Calculated properties

## La$_2$OSe$_2$(110) surface in Cmc2$_1$, no. 36, 12.0 Å thick
HSE06 results
calculated E$_g$: 2.27 eV

## LaEuI$_4$ in C2/c, no. 15, titanium substituting for europium (TiEu), site fraction 1/4
r2SCAN results
spin polarization near E$_F$: 43.56 %
total spin moment per cell: 23.67 Bohr magnetons
largest atomic spin magnetic moment: 6.989 Bohr magnetons